## MgInAl2Si2 (Pmn21), (100) surface, 4.0 Å film
LDA results
work function: 4.57 eV

## TaWS4, 2D sheet
PBEsol results
remark: doubtful: it includes the strain energy of another functional's geometry
energy of mixing from TaS2 and WS2 as such sheets: 13.82 meV/atom

## ReTe2 (Pa-3)
PBE results
remark: doubtful
density of states within about 0.4 eV of the Fermi level: 0.993 states/eV per atom

## trigonal InGa2P3 (#156), Sn atom occupying a Ga lattice site (site 1 of 2), sublattice concentration 1/8
SevenNet-0+D3(BJ) (machine-learned potential) results
substitution energy: 0.63 eV

## Sb4S3SeTe2, neutral Te vacancy (6-fold site) in a sheet, 20-atom cell, from the pure elements
PBEsol+D3 results
remark: doubtful: it includes the strain energy of another functional's geometry
defect formation energy: 1.60 eV

## rhombohedral AgCrTe2(11-20) surface (#160), film 6.2 angstroms in thickness
LDA results
work function: 5.09 eV

## monoclinic PbGeSi6C6Sn2 (#6)
PET-OMAD-S (machine-learned potential) results
volume: 14.9 Å³/atom

## SrHfZn2Cd2Sb4 (P2/m)
LAK results
remark: doubtful: it includes the strain energy of another functional's geometry
energy of formation: -0.16 eV/atom

## rhombohedral CuInO2 (#160)
PBEsol results
density of states within about 0.2 eV of the Fermi level: 0.382 states/eV per atom
mean Fermi velocity: 1.916 10⁵ m/s

## trigonal ordered Ga0.75Al0.25As(11-20) surface (#156), film 8.0 angstroms in thickness
r2SCAN results
surface energy: 0.66 J/m2

## monoclinic Al6As2PSb3 (#8)
PBE results
mean distance from As to its 4 nearest neighbours: 2.540 Å
mean distance from P to its 4 nearest neighbours: 2.455 Å

## MoWTe4 (C2/m), sheet, 1 layer
rVV10 results
ionization energy: 4.92 eV

## NbWHf2O8 (Pm)
MACE-MPA-0 (machine-learned potential) results
highest zone-centre vibration of the computed cell: 695.2 cm⁻¹

## rhombohedral GaAlPSb(11-20) surface (#160), film 6.2 angstroms in thickness
PET-MAD-S 1.6+D3(BJ) (machine-learned potential) results
surface energy: 0.84 J/m2

## rhombohedral Ba2CuO2Cl (#166), neutral Cl-site vacancy, 24-atom simulation cell, with respect to the elemental phases
MACE-MPA-0 (machine-learned potential) results
defect formation energy: 4.32 eV

## Ta2Si (I4/mcm), (101) surface, 3.9 Å film
r2SCAN results
density of states within about 0.2 eV of the Fermi level: 0.764 states/eV per atom